compound  symmetry  system  method  result
Ca4Al3Si  Pmm2, #25  neutral point defect Al_i, supercell of 32 atoms  HSE06  near-Fermi-level density of states (DOS, window half-width ≈ 0.4 eV) 0.391 states/eV per atom
La3Ga3Al  P-1, #2  neutral point defect v_La (next to 2 Al, 6 Ga and 4 La), 28-atom host supercell, chemical potentials taken from the elemental phases  r²SCAN  defect formation energy 2.58 eV
Mn2IrCo2AuAl2  P-4m2, #115  -  r²SCAN  near-Fermi-level density of states (DOS, window half-width ≈ 0.4 eV) 0.272 states/eV per atom; spin polarisation in the vicinity of the Fermi level 57.63 %; maximum atom-resolved spin moment 3.621 μB
In3Ga4As7  R3, #146  neutral point defect v_As (site 2 of 3), supercell of 28 atoms  GGA-PBEsol  computed largest eigenvalue gap in the neighborhood of the Fermi level 0.541 eV; computed HOMO-LUMO gap 0.000 eV